We ran PBE on a sheet of 2H-WSSe (2 layers) (remark: doubtful) and found that its ionization potential (IP) is 5.7 eV.
We ran HSE06@PBE on a sheet of Bi2Sb2S3Te3 in Cm (2 layers) and found that its ionization potential (IP) is 5.2 eV.